DFT results

- Al<sub>3</sub>Pt<sub>2</sub>V (space group P2<sub>1</sub>2<sub>1</sub>2<sub>1</sub>): r²SCAN calculated band gap 0.0 eV
- InAsSe<sub>3</sub> (space group P6<sub>3</sub>mc): r2SCAN+rVV10 mass per unit volume 5.34 g/cm³, energy relative to the most stable decomposition products 77 meV atom⁻¹, crystal binding energy relative to isolated atoms 3.09 eV atom⁻¹
- LaSi<sub>3</sub>As<sub>5</sub> (space group P2<sub>1</sub>): r2SCAN+rVV10 volume 23 Å³ per atom
- Zr<sub>2</sub>GeO<sub>6</sub> (space group I4<sub>1</sub>/a): r²SCAN volume 11 Å³ per atom